Task: estimate the r²SCAN+rVV10 result for Ga2S3 (#109).
Answer: effective mass of electrons in the (001) plane 0.49 m₀ and electron effective mass along c 0.55 m₀

Task: estimate the r²SCAN+U result for Be3Mn4Ge3O12Se (#218).
Answer: energy above hull (E_hull) 0.0 meV per atom and ρ 3.96 g cm⁻³

Q: What does r²SCAN+rVV10 give for CsRb2GaAs2 (Ibam)?
A: The ΔEf is -0.56 eV atom⁻¹.

Task: estimate the r²SCAN result for SmIr3B2 (#191).
Answer: ΔEf -0.74 eV atom⁻¹